PdO$_{2}$ (palladium dioxide) (P6$_{3}$mc) ((0001) in-plane biaxial strain of +1.5%, no out-of-plane cell relaxation) was studied in rev-vdW-DF2, where its E$_{strained}$ − E$_{unstrained}$ equals 5.470 meV/atom and its mean in-plane stress σ$_{∥}$ (positive = tensile) equals 5.397 GPa.

Within HSE, Ge$_{5}$Sb$_{3}$ (Pm$\bar{3}$m) is found to have a V/N of 23 Å3/atom.

Rb$_{2}$SrSn$_{2}$Se$_{4}$ (C2/m) was studied in GGA-PBEsol, where its calculated bandgap energy equals 0.7 eV.

Hf$_{4}$RhIn (P4/mmm) was studied in PBEsol+DMFT, where its highest long-lived on-site d-electron moment in the paramagnetic (PM) phase equals 0.035 μB, its highest instantaneous on-site magnetic moment of the d electrons equals 1.223 μB and its quasiparticle mass enhancement equals 1.019.